Calculated properties

4H-carborundum, substitutional Sc on the Si site next to interstitial O (Sc_Si–Oᵢ), 4H polytype, charge -3, Cs symmetry | RPBE at r²SCAN's lattice | mean separation of the defect's oxygen atom from 3 neighbouring silicon atoms 1.785 Å
bare Ir(111), ordered monolayer of the carboxylic acid C12H24O3 (R-COOH → RCOO* + ½ H2, R = 11-hydroxyundecyl) | BEEF-vdW on rev-vdW-DF2 geometries (remark: this kind of calculation missed its lab check) | surface coverage that minimizes the energy per molecule (out of 3.93, 4.49 and 5.24) 4.49 molecules/nm²
amorphous In-Ga oxide (In:Ga = 1:2), In atom (bonded to 5 O; to 6 O without the defect; 3.32 Å from the defect) at an O vacancy (charge 0; the missing O was bonded to 1 In and 2 Ga; nearest metals In at 1.7 Å, Ga at 1.8 Å, Ga at 2.8 Å, Ga at 3.1 Å and In at 3.3 Å) | HSE06 on r²SCAN geometries (remark: such values missed their lab check, which had only other elements; a learned potential made the glass; includes a lasting rearrangement of the glass) | ¹¹⁵In quadrupole coupling C_Q (eQV_zz/h) 169 MHz
chlorine substituting for oxygen in amorphous indium gallium zinc oxide (In:Ga:Zn = 2:1:2) | DD-PBE0 (remark: a learned potential made the glass; not checked against measurements; some of the neutral vacancies are shallow in r2SCAN, and may ionise in a larger cell) | standard deviation over sites of the Fermi level, counted upwards from the conduction band minimum, at which the ion takes two electrons and parts into a neutral O vacancy and a distant ion (charge +1) 0.28 eV
MoP [P-6m2], dissolved Cr, rich limits set by the pure elements or spontaneous vacancies, ignoring other compounds | optB86b-vdW on r²SCAN geometries (remark: the same calculation in r2SCAN missed its lab check) | Mo-rich equilibrium activation enthalpy of diffusion via V_Mo, with its most stable site as the zero of energy 6.14 eV | equilibrium activation energy for diffusion by the Mo vacancy mechanism, relative to its most stable site (P-rich limit) 4.77 eV
Al2O3 on 4H-SiC(0001), Al atom (bonded to 5 O at 1.86 to 2.02 Å; 2.9 Å from the defect's centre; 4.3 Å into the amorphous Al2O3 from the interface at the C face (000-1) of 4H-SiC) at an O vacancy (charge +2; 5.3 Å into the amorphous Al2O3 from the interface at the C face (000-1) of 4H-SiC) in a stack | PBEsol ΔSCF on HSE06 geometries (remark: atoms' shifts narrowly missed their lab check; one small model of the interface; includes a wider rearrangement of the stack; the frozen core made Al's shifts 12% off in test molecules) | Al 2p binding energy shift with respect to the same atom without the defect 1.09 eV | ΔE_B^initial(Al 2p) vs. the same atom without the defect 1.32 eV | final-state contribution to the Al 2p core-level shift relative to the same atom without the defect -0.23 eV
bare monoclinic ZrO2(001), etch step CF4(g) → CF3 (on 1 O and 1 Zr) + F (on 2 Zr) (CF4 breaking its C-F bond), 1.07 nm² cell | r²SCAN+rVV10 (remark: the surface is metastable, as it has a lower form) | outward supercell dipole with surface-bound products minus that of the starting surface -0.17 e Å
reaction Cu(hfac)(cod)* + H* → Cu(cod)* + Hhfac* on Al/Cu-terminated θ-CuAl2(101), Hhfac: hexafluoroacetylacetone (enol), cod: 1,5-cyclooctadiene, hfac: hexafluoroacetylacetonate | harmonic transition-state theory on rev-vdW-DF2 (remark: this method missed its lab check on barriers; the saddle is only one stage's, and another may be higher; a lower path, on which other bonds change too, may exist; a much lower path may exist; DFT didn't follow the whole path) | log₁₀(k_1/s⁻¹), forward step, per site with θ = 1 for each adsorbed reactant, T = 200 °C -11.2 | log₁₀(k_1/s⁻¹), forward step, per site with θ = 1 for each adsorbed reactant, T = 300 °C -7.0 | log₁₀(k_1/s⁻¹), forward step, per site with θ = 1 for each adsorbed reactant, T = 400 °C -4.1 | 300 °C reverse rate constant per site at unit coverages, log10(k/s⁻¹) -6.1
amorphous InGaZnO₄ with 6.9 OH/nm², band of the bend of OH bonded to two Zn (the higher in wavenumber of 2 such; one mode per cell) at the reacting site after the step O-H* + O-AlMe2* → (O)2AlMe* + CH4 (earlier: AlMe3 monomer binds at O-H and loses Me as CH4), 1.2 nm² cell | r²SCAN+rVV10 (remark: not checked against measurements; one small patch, and a learned potential made the glass; noisy force constants; the product may have lower forms) | per-cell infrared absorption intensity for light polarized normal to the surface 2.5 km/mol
C replacing O, plus added H, near the interface of an amorphous Al₂O₃ layer on amorphous InGa₃Zn₂O₈, 5.9 Å into the amorphous InGa3Zn2O8 from interface 1 | TASK (remark: one site in one model; shallow levels aren't counted; the passivant doesn't stay bonded at the defect; includes a wider rearrangement of the stack; its depth differs with its charge) | thermodynamically stable charge state with E_F at the valence band maximum of amorphous InGa₃Zn₂O₈ 7 e | equilibrium charge state at E_F = E_C in a-InGa₃Zn₂O₈ 1 e
H/Si(110) at a coverage of one H on every top-layer Si atom, etch step (*Si)(*SiH)2Si• + Cl2(g) → (*Si)(*SiH)2SiCl + Cl(g) (the dangling bond taking Cl from Cl2), 1.25 nm² cell | rev-vdW-DF2//r²SCAN+rVV10 (remark: not checked against measurements; other bonds change too) | desorption energy of the gas-phase product 1.75 eV
Li substituted at the Ni position in non-crystalline Ni₅₀Zr₅₀, mean over sites | RPBE on r²SCAN geometries (remark: the same calculation in r2SCAN missed its lab check; a learned potential made the glass; only 1 site gave a value; sites were chosen for an easy hop of the host's atom) | E_a(vacancy hop) − E_a(Ni self-hop), from barrier difference minus vacancy binding -0.29 eV
amorphous In-Ga oxide (In:Ga = 2:1), In atom (bonded to 5 O; to 6 O without the defect; 3.63 Å from the defect) at interstitial H (charge -1; as H on metal; nearest metals In at 1.8 Å, In at 2.0 Å, In at 3.0 Å, In at 3.4 Å and Ga at 3.5 Å) | r²SCAN (remark: not checked against measurements; a learned potential made the glass; usually not the lowest form at this charge; includes a lasting rearrangement of the glass; without the cell's charged background, about 0.2 eV higher per unit of positive charge; with the core hole its sign may differ) | initial-state In 1s core-level binding energy shift relative to the In average in the defect-free film -0.07 eV | initial-state In 1s core-level binding energy shift relative to the same atom in the defect-free structure -0.13 eV
ordered Ga₀.₂₅Al₀.₇₅P [P4̄3m], substitutional Cu on the Ga site (Cu_Ga), an ordered alloy, with the pure elements as reservoirs | r²SCAN with HSE06 band edges (remark: not checked against measurements) | defect formation energy with E_F halfway between the VBM and CBM 2.25 eV | stable charge state q at midgap E_F -1 e
ferroelectric lithium metatantalate [R3c], substitutional P on the Ta site (P_Ta), with the pure elements as reservoirs | HSE (remark: a hybrid suits this metal reservoir poorly; not checked against measurements) | defect formation energy with E_F halfway between the VBM and CBM 4.68 eV | stable charge state q at midgap E_F 0.00 e | ΔE_f(q = +4) with the Fermi energy at the VBM -2.54 eV | ΔE_f(q = +2) with the Fermi energy at the VBM 0.91 eV | ΔE_f(q = 0) with the Fermi energy at the VBM 4.68 eV | ΔE_f(q = -2) with the Fermi energy at the VBM 13.51 eV
inward diffusion of O at the W(110) surface, the most weakly bound atom of an adsorbed layer of 10.5 O atoms/nm² (6 per cell), with the others left on the surface, from its most stable site on the surface to that up to 2.15 Å deep | RPBE + harmonic transition-state theory on rescaled rev-vdW-DF2 geometries and vibrations (remark: not checked against measurements; rough, as the saddle is mainly a motion of other atoms; the saddle leads to a state with another adatom moved) | log10 k (k in s⁻¹) at 200 °C -28.3 | log10 k (k in s⁻¹) at 300 °C -21.0 | log10 k (k in s⁻¹) at 400 °C -16.0